{"compound": "Na2NiCrF7", "space_group": "Imma", "system": "(010) surface, ending in Na (out of NaNiF) over 2 F, from the bulk band edges", "method": "r2SCAN+U", "conduction band minimum below the vacuum level [eV]": 1.23}
{"compound": "Au0.492Ag0.508", "space_group": "Fm-3m", "system": "random alloy", "method": "r2SCAN meta-GGA", "mixing enthalpy [meV/atom]": -58.8, "symmetric Margules parameter W [eV per shared site]": -0.235, "D_calc [g/cm³]": 14.48, "excess volume relative to Vegard's law [%]": -0.1}
{"compound": "Ta2V2C3(0 0 1) surface", "space_group": "C2/m, No. 12", "system": "outermost layer V, subsurface C", "method": "r2SCAN meta-GGA", "work function Φ [eV]": 3.77}
{"compound": "2H-WTe2", "system": "O_Te defect, in the growth regime where the defect forms most readily", "method": "r2SCAN+rVV10 with HSE06 band edges", "defect formation energy at the valence band maximum (q = 0) [eV]": 1.25}